r2SCAN+rVV10 predicts that SrPt<sub>2</sub>Bi<sub>2</sub> intermetallic (space group P2<sub>1</sub>/m) has a mean atomic volume of 25.2 Å^3/atom.

r2SCAN+rVV10 gives the Pd (111)/LaInO<sub>3</sub> (100) interface a film–substrate separation of 1.91 Å.

r2SCAN+rVV10 predicts that a film of cubic Al (111) on trigonal IrGe<sub>4</sub> (10-11), fit 2 has a work of separation (WoS) of 1.63 J/m^2, a d<sub>min</sub> (film–substrate) of 2.44 Å and a contact potential difference V<sub>CPD</sub> of -0.537 eV.

r2SCAN+rVV10 with HSE06 band edges predicts that the Co (0001)/CaMoO<sub>4</sub> (001) interface has an n-type barrier height of 0.703 eV.